compound & space group & case & theory & remark & result \\
\hline
Li2Mo3S4 & P1 & - & r²SCAN+rVV10 & - & net magnetization 0.0 Bohr magnetons per atom \\
Dy5Zn3 & I4/mcm & - & r²SCAN & - & bulk elastic modulus 57 GPa \\
Au3Pd4Sc & I4/mmm, #139 & - & r²SCAN & - & net magnetization 0.0 Bohr magnetons per atom \\
Bi3YO6(10-11) surface & R-3, #148 & - & r²SCAN & - & surface energy 0.5 J/m^2 \\
RhCd8Ag16Si7O32 & P1, #1 & - & r²SCAN & - & D_calc 6.64 g cm⁻³; energy relative to competing phases 96 meV per atom; atomisation energy per atom 4.21 eV per atom \\
La4N3 & R-3m & - & r²SCAN+D4 & the magnetic order is undecided & net magnetization 0.1 Bohr magnetons per atom \\
O3-NaScO2 & R-3m & neutral O vacancy & r²SCAN & - & change in total cell magnetization due to one vacancy 0.00 μB \\
ThCo2Al5 & Immm & (103) surface, no spin & r²SCAN & - & surface energy 1.5 J/m^2 \\
Al2GaN3 & Cmc2_1, #36 & - & a search for surface states (r²SCAN) & - & calculated part of the energy gap E_g taken up by surface states 0.74 eV; calculated energy by which filled surface states extend into the bandgap 0.12 eV; calculated extent of unoccupied surface states into the band gap 0.62 eV \\
Zn9Ni2Y3 & Immm, #71 & - & r²SCAN & - & shear modulus 34 GPa; elastic modulus (E) 90 GPa \\
BePr2Sb4 & P-4m2, #115 & - & r²SCAN+rVV10 & - & minimum site-exchange energy of two unlike atoms 2.70 eV \\
Bi4Sb2S9 & C2/c, #15 & - & HSE06 & - & calculated E_g (direct) 2.25 eV; calculated electronic band gap E_g with SOC included 1.62 eV \\
ZnMgTeSe & R3m, #160 & - & evGW0 from r²SCAN & - & evGW0 direct band gap 3.23 eV \\
Ga2Cu2Se3S & C2, #5 & - & r²SCAN+rVV10 & - & shear modulus 34 GPa; elastic modulus (E) 88 GPa \\
LuBi16Mg7O48 & Fmmm & (100) surface & r²SCAN & - & surface energy 1.1 J/m^2 \\
Pd4Lu3(4-3-11) surface & R-3, #148 & - & r²SCAN+rVV10 & - & surface energy 1.6 J/m^2 \\
pyrochlore V2Lu2O7 & - & - & r²SCAN & - & cell volume per atom 11 Å^3/atom \\
ferrobustamite (FeCa5Si6O18) & - & - & r²SCAN & - & bulk elastic modulus 106 GPa \\
AlCdCuS3(110) surface & C222_1, #20 & - & r²SCAN+rVV10 & - & semilocal ionisation potential IP = E_vac − E_V 5.15 eV; χ (semilocal DFT) 3.64 eV \\
Be2Ge2AsP3(31-1) surface & C2, #5 & - & r²SCAN+rVV10 & may be polar & surface energy 1.4 J/m^2 \\
Sc5Ge3 & P63/mcm & - & r²SCAN+rVV10 & - & cell volume per atom 20 Å^3/atom \\
ZrRh & Pm-3m & (211) surface & r²SCAN & - & work function 3.6 eV \\
β-MoZnO4(010) surface & - & - & r²SCAN+U+rVV10 & - & surface energy 0.6 J/m^2 \\
HfSnNb2(PO4)6 & R3 & - & r²SCANh & - & calculated energy band gap 4.5 eV \\
B1 VC(100) surface & - & sites: 1 & RPA, on RPBE's structures & - & H adsorption energy (RPA) 0.37 eV \\
Y2N & R-3m & (0001) surface & r²SCAN & on (0001), nearest to Y & r²SCAN barrier height E_b for dissociative chemisorption of gaseous H2 0.274 eV; transition-state (TS) energy for H2 splitting at the r2SCAN level 0.27 eV \\
Ni2Ba3O6 & I4/mmm, #139 & - & r²SCAN & - & shear modulus 51 GPa; elastic modulus (E) 131 GPa \\
YRuGa3 & Pm-3m & - & r²SCAN & - & net magnetization 0.0 Bohr magnetons per atom \\
Heusler InPd2Lu & - & - & r²SCAN & - & net magnetization 0.0 Bohr magnetons per atom \\
ThCo3Si2 & P6/mmm & - & r²SCAN & - & D_calc 9.12 g cm⁻³; energy relative to competing phases 78 meV per atom; atomisation energy per atom 5.45 eV per atom; Fermi-level density of states 0.44 per eV per atom \\
Cu6Pd & R-3m, #166 & - & r²SCAN-L & - & D_calc 9.40 g cm⁻³; Fermi-level density of states 0.31 per eV per atom \\
Ag2BaGeTe4 & I222, #23 & - & HSE06 & - & calculated E_g (direct) 0.11 eV; D_calc 5.84 g cm⁻³; energy relative to competing phases 8 meV per atom \\